Computed values

Q: What does TPSS give for Pt5Au [P4/mmm] (at 15 GPa)?
A: The N(E) within ~0.2 eV of EF is 1.404 states/eV per atom.

Q: What does PBEsol give for La3AlO [Pm-3m]?
A: The N(E) within ~0.2 eV of EF is 0.580 states/eV per atom, the VRH shear modulus G is 41.17 GPa, the modulus of elasticity (Hill average) is 104.1 GPa, the single-crystal elastic constant C11 is 139.9 GPa, the single-crystal elastic constant C12 is 40.61 GPa and the single-crystal elastic constant C44 is 36.32 GPa.

Q: What does r²SCAN give for MgTiRuIr [F-43m] (+2% biaxial strain in the (111) plane, other dimensions held)?
A: The N(E) within ~0.2 eV of EF is 0.669 states/eV per atom, the mean Fermi velocity ⟨vF⟩ is 4.628 10⁵ m/s, the E(ε) − E(0) is 15.54 meV/atom and the mean in-plane stress (negative in compression) is 8.150 GPa.

Task: estimate the LDA result for Pt3Al [Pm-3m] (+0.8% biaxial strain in the (110) plane).
Answer: N(E) within ~0.2 eV of EF 0.661 states/eV per atom, mean Fermi velocity ⟨vF⟩ 3.946 10⁵ m/s, E(ε) − E(0) 2.688 meV/atom and mean in-plane stress (negative in compression) 3.801 GPa